PBE+D3(BJ) gives TaMoS4 (Pm) a volume of 17.8 Å³ per atom.

PET-OMAD-S (machine-learned potential) predicts that orthorhombic GaAlAsSb (Pmm2) has a volume of 25.7 Å³ per atom.